a learned potential, Reuss's bound at 300 K, on a structure that the potential relaxed and DFT didn't run on MnCd15Sn16As24P8 in P1 finished: MLFF Reuss bound on the bulk modulus at T = 300 K = 61.9 GPa